| Compound | Space group | Method | Result |
|---|---|---|---|
| WO2F | C2/c | Boltzmann equation in r2SCAN+U | share of the lattice thermal conductivity that is tunnelling between modes at 300 K by the Boltzmann equation in r2SCAN+U 4.15 %; mean width of the phonons, as a share of their frequency, in r2SCAN+U at 300 K 2.3 % |
| Hf3Si | P4_2/n | r2SCAN, from the optical spectrum | plasma energy of the free electrons 1.74 eV |
| Cs5ReO6 | C2/m | rev-vdW-DF2 | energy of formation -1.78 eV per atom |
| ordered Mg0.9375Cd0.0625 | P-6m2 | r2SCAN | bulk modulus 41 GPa |